Calculated properties

According to r2SCANh, In16O17 (space group #8) has a ΔEf of -1.6 eV per atom.
At the G0W0 from r2SCAN, with spin-orbit coupling where it matters, at 300 K level, ZnInGaGeAs4 (space group #82) (start: r²SCAN, carriers: electrons) shows a G0W0 electron density-of-states effective mass of 0.05 m0.
According to DFT-HSE06, Ba2SrAg3Cu3Si3Te12 (space group #1) has a calculated bandgap energy of 1.7 eV.
According to DFT-r2SCAN, Cu9Cd3GeSb3Se13 (space group R3) has a magnetization M of 0.0 μ_B/atom.
According to DFT-r2SCAN, Sc2S3 (space group P63/m) has a bulk modulus K of 49 GPa.
According to r2SCAN+U+rVV10, SnVF8 (space group #53) has a ΔEf of -2.8 eV per atom.
According to DFT-r2SCAN, Ni2In-type MnCoSi (space group P63/mmc) has a magnetization M of 0.0 μ_B/atom.
According to r2SCAN0, beta-K2SO4-type barium orthosilicate has a magnetization M of 0.0 μ_B/atom.